isolated slab with 6 metal-atom layers built from bulk ferroelectric Pca21 HfO2 in the (011) orientation, c as the polar axis, uptake of 3 H2O per surface plus transfer of 1 H⁺ from the positive to the negative surface, cell area 37 Å² by HSE06 on r2SCAN+rVV10 geometries (remark: not checked against measurements) => surface energy σ (mean of both faces, relative to the crystal and free H2O at 0 K) -0.08 J m⁻², E_rel w.r.t. monoclinic P21/c bulk and H2O(g) at 0 K 40.6 meV per cation, E(parent bulk) − E(monoclinic P21/c bulk) 72.4 meV per cation, ΔE_ads per cell for H2O on the clean film (negative for exothermic adsorption) -8.704 eV
single Ir atom on free-standing graphene with a six-atom vacancy (one ring removed) whose 6 edge atoms are substituted by O by rev-vdW-DF2 on r2SCAN+rVV10 geometries (remark: the same calculation in r2SCAN+rVV10 missed its lab check; a lower state that displaces an atom of the sheet isn't counted) => binding energy at the global-minimum site with respect to the free atom, positive if bound 2.27 eV, ΔE_min (ref. adatom on pristine sheet) -0.77 eV
boron monoarsenide (F-43m, #216), embedded four-layer slab with hexagonal stacking on (111), upper and lower faces combined by HSE06 on r2SCAN geometries (remark: not checked against measurements) => fault energy per unit area 129 mJ/m²
palladium (Fm-3m, #225), tensile loading in the [110] direction, uniaxial stress state by r²SCAN (remark: not checked against measurements; a lower, probably false magnetic state was set aside; run without spin, though a magnetic state lies lower at the highest stress) => engineering strain corresponding to the ideal tensile strength 10 %